Calculations on Ca₂O₃V (space group P3̄m1, no. 164) with r²SCAN+rVV10 yield a conduction-band effective mass of 1.77 mₑ. With HSE, we obtain for As₄Cd₂SiSn (space group I4̄, no. 82) a calculated lowest direct bandgap of 0.92 eV. Calculations on Bi₁₀Te₃ (space group R3̄m, no. 166) with r²SCAN yield a calculated band gap E_g of 0.0 eV. Calculations on C₂Fe₁₇Y₂ (space group C2/m, no. 12) with r²SCAN yield a V/N of 13 Å³ per atom. Calculations on CdPt₂U₂ (space group P4/mbm, no. 127) with r²SCAN yield a bulk modulus B of 108 GPa. Calculations on the neutral V_Ga defect in Ga₉Ho₂Ir₃ (space group Cmcm, no. 63) with r²SCAN (remark: 4f moments left out) yield a change in net magnetic moment per vacancy of 0.00 μ_B. With r²SCAN-L, we obtain for BCdGaO₄ (space group I4̄, no. 82) (element: Ga) an average ⁷¹Ga isotropic shielding of 1558 ppm and a site-to-site spread in ⁷¹Ga NMR shielding of 0 ppm. With r²SCAN+D4, we obtain for Sb₂Se₂Te (space group R3̄m, no. 166) a bulk modulus B of 31 GPa. With HSE, we obtain for ordered Mg₀.₁₂₅Cd₀.₈₇₅O (space group Cm, no. 8) a calculated band gap E_g of 1.4 eV. Calculations on In₂Na₃Sb₃ (space group Cmcm, no. 63) with r²SCAN+rVV10 yield a ρ of 4.61 g/cm³, a decomposition energy ΔE_d (compound minus competing phases) of 49 meV atom⁻¹, a cohesive energy (E_coh) of 2.52 eV atom⁻¹ and a D(E_F) of 0.02 per eV per atom. With r²SCAN, we obtain for O₅Y₂Zr (space group P2₁/c, no. 14) a ρ of 4.63 g/cm³, a decomposition energy ΔE_d (compound minus competing phases) of 37 meV atom⁻¹ and a cohesive energy (E_coh) of 7.33 eV atom⁻¹. With r²SCAN, we obtain for Ga₂OY₆ (space group P2₁/c, no. 14) a net magnetic moment μ of 0.4 Bohr magnetons per atom. With r²SCAN+rVV10, we obtain for CsPt₂Se₃ (space group R3̄m, no. 166) a ρ of 7.55 g/cm³, a decomposition energy ΔE_d (compound minus competing phases) of -33 meV atom⁻¹ and a cohesive energy (E_coh) of 4.28 eV atom⁻¹. Calculations on Li₃N₂Y (space group Ia3̄, no. 206) with r²SCAN yield a calculated band gap E_g of 2.5 eV. Calculations on the (011) surface of Co6Ge2Si (space group Amm2) with r²SCAN yield a surface formation energy of 1.7 J m⁻². Calculations on Pb7CrZr8O24 (space group P1) with B3LYP yield a V/N of 15 Å³ per atom. With RPBE, we obtain for the Cu₂Mo₃Se₄(010) surface (space group P1̄, no. 2) (remark: on (010), next to Mo) a DFT-RPBE CO₂ dissociation barrier starting from the gas-phase molecule of 2.559 eV, a RPBE dissociative adsorption energy of CO₂ (adjacent fragments) of 1.97 eV and a DFT-RPBE transition state energy for dissociative chemisorption of CO₂ of 2.56 eV. With r²SCAN, we obtain for Th2Ru (space group C2/m) a heat of formation of -0.4 eV atom⁻¹. With r²SCANh, we obtain for Mg₇O₁₂PbZn₄ (space group P3m1, no. 156) a calculated fundamental gap including spin–orbit effects of 2.40 eV, a ρ of 5.66 g/cm³ and a decomposition energy ΔE_d (compound minus competing phases) of 186 meV atom⁻¹. Calculations on the GeMg₂N₂(001) surface (space group P4₂/mbc, no. 135) with GGA-PBEsol yield an E_vac − E_VBM of 4.0 eV. With r²SCAN+rVV10, we obtain for Pb4Sn11MoTe16 (space group I4/mmm) a heat of formation of -0.3 eV atom⁻¹. Calculations on ReSeTe (space group F4̄3m, no. 216) with r²SCAN yield a bulk modulus B of 81 GPa. Calculations on In₃Pb₃Tb₂ (space group P4mm, no. 99) with r²SCAN+rVV10 yield a bulk modulus B of 62 GPa. With r²SCAN, we obtain for the MnNi₄Zn₃(101) surface (space group I4/mmm, no. 139) (remark: on the MnNi2Zn side of (101), with the saddle 0.45 eV below the gas) a r2SCAN activation energy for H₂S dissociation from the gas phase of 0.00 eV.